Simulation summary

r2SCAN+rVV10 run on Mg3CdSe4 (Pmn21) finished: formation energy = -1.3 eV/atom
r2SCAN meta-GGA run on orthorhombic Ti₃GeC (Cmcm) finished: calculated band gap = 0.0 eV
r2SCAN+rVV10 run on trigonal BiAu₂Ca₃(011̄4) surface (P3̄m1) finished: work function = 3.2 eV
r2SCAN+rVV10, at 300 K with vibrations run on anti-Th3P4-type Bi₃Tb₄ finished: volume at 300 K with vibrations by r2SCAN = 29.56 Å³ per atom
r2SCAN+rVV10 run on trigonal HfLi₂P₂ (P3̄m1) (remark: without scattering by electrons) finished: lattice thermal conductivity along a at 300 K by the Boltzmann equation in r2SCAN = 9.64 W/(m K), lattice thermal conductivity along b at 300 K by the Boltzmann equation in r2SCAN = 9.64 W/(m K), lattice thermal conductivity along c at 300 K by the Boltzmann equation in r2SCAN = 5.46 W/(m K), mean lattice thermal conductivity with one isotope of each element at 300 K by the Boltzmann equation in r2SCAN = 8.36 W/(m K), lattice thermal conductivity in its best direction at 300 K by the Boltzmann equation in r2SCAN = 9.64 W/(m K)
r2SCAN meta-GGA run on monoclinic Sc₆AsS₃(201̄) surface (P2₁/m) finished: work function = 3.6 eV
r2SCAN meta-GGA run on orthorhombic Ga₃ZnSc₃ (Cmcm) finished: resistivity at 300 K of a square wire 8 nm wide in r2SCAN = 55.7 μΩ cm
a calculation of effective masses (r2SCAN on HSE06's structure, without spin-orbit coupling) run on triclinic tetrasodium silicate (P1̄) finished: holes' distance to the next band at their edge = 0.10 eV